Computed values

yttrium scandium indium nitride Y2Sc4InN7 [Imm2], neutral In on the Y site (site 2 of 2), 28-atom cell, from the pure elements
functional: HSE06
remark: doubtful: it includes the strain energy of another functional's geometry
formation energy: 4.05 eV

indium gallium aluminum arsenide In5GaAl2As8 [Pm], neutral In vacancy defect (site 3 of 5), 32-atom cell, from the pure elements
functional: PET-OMat-S (machine-learned potential)
formation energy: 3.10 eV

magnesium cadmium mercury telluride MgCd6HgTe8 [P1], neutral Te vacancy defect (site 7 of 8), 32-atom cell, from the pure elements
functional: HSE06
remark: doubtful: it includes the strain energy of another functional's geometry
formation energy: 2.96 eV

potassium vanadium sulfide KV5S8 [C2/m], neutral vanadium vacancy defect (site 3 of 3), 28-atom cell, from the pure elements
functional: HSE06
remark: doubtful: it includes the strain energy of another functional's geometry
formation energy: 5.22 eV

AuSiAs [P1], neutral As vacancy defect, 36-atom cell, from the pure elements
functional: r2SCAN+D3(BJ)-ATM
formation energy: 2.91 eV

perovskite scandium chromite, neutral Cr vacancy defect, 40-atom cell, from the pure elements
functional: r2SCAN+rVV10
remark: not the ground state; doubtful: it includes the strain energy of another functional's geometry
formation energy: 6.34 eV

GaGeSb [P-3m1], neutral Ge vacancy defect, 24-atom cell, from the pure elements
functional: PBEsol
formation energy: 1.71 eV

NbW3Se4Te4 [Pm], neutral Nb on the Te site (site 2 of 4), 24-atom cell, from the pure elements
functional: r2SCAN
remark: doubtful: it includes the strain energy of another functional's geometry
formation energy: 2.51 eV

Ga3PAsSb [P-4m2], neutral P interstitial, 24-atom cell, from the pure elements
functional: PBEsol
formation energy: 2.15 eV

titanium tungsten germanide Ti4WGe3 [C2/c], neutral Ge vacancy defect (next to 2 Ge and 8 Ti), 32-atom cell, from the pure elements
functional: PET-OMAD-S (machine-learned potential)
formation energy: 2.85 eV

ordered Sn0.1875Ge0.1875Si0.625 [Cm], neutral Sn vacancy defect (next to 3 Ge and 1 Sn), 32-atom cell, from the pure elements
functional: r2SCAN+rVV10
formation energy: 2.30 eV

ruthenium silver fluoride RuAgF6 [R-3], neutral Ag interstitial, 32-atom cell, from the pure elements
functional: r2SCAN
formation energy: 0.36 eV